According to DFT (r2SCAN), Cr$_{2}$Al$_{9}$ in P2$_{1}$/c has an average distance from the Cr site to its 9 nearest neighbors of 2.637 Å.